First-principles data

C₈H₄Cl₂S₈ (C2/m) was studied in r2SCAN+rVV10, where its ρλ along the worst axis equals 537 ×10⁻¹⁶ Ω m². Within DFT-r2SCAN, LaNiRhSnP (P4/nmm) is found to have a ρλ along the worst axis of 17.6 ×10⁻¹⁶ Ω m².